Simulation summary

r2SCAN meta-GGA predicts that HfScMg [#156] has a volume of 23 Å³/atom.
HSEsol gives Fe2In3 [P-3m1] a computed band gap of 0.0 eV.
r2SCAN meta-GGA gives Bi3SbS3Te3 [#6] (remark: doubtful) a hole mass (harmonic mean over directions) of 0.417 m_e.
HSE06 hybrid DFT predicts that AlCu2BSe4 [#82] ([001] axis strained by +3%, remaining dimensions unchanged) (remark: without LO-TO splitting) has a top optical phonon of 547 cm-1.
r2SCAN meta-GGA predicts that NiMgO2 [#141] (biaxially strained by +2% in the (001) plane, cell otherwise fixed) (remark: not the ground state) has a lowest optical phonon at the zone centre (negative if imaginary) of 189.2 cm⁻¹.
r²SCAN-L predicts that Sc3AuGa3Si2 [P-62m] has an energy of formation of -0.6 eV/atom.
r2SCAN meta-GGA predicts that AlZn2AuLa [#44] has a density of states within about 0.2 eV of the Fermi level of 0.543 states/eV per atom, a Drude plasma energy (mean over directions) of 4.780 eV and a resistivity times mean free path, ρλ (mean over directions) of 13.73 10⁻¹⁶ Ω m².
DFT (PBEsol) gives PdKRbBr4 [#47] (remark: doubtful) a static permittivity of 6.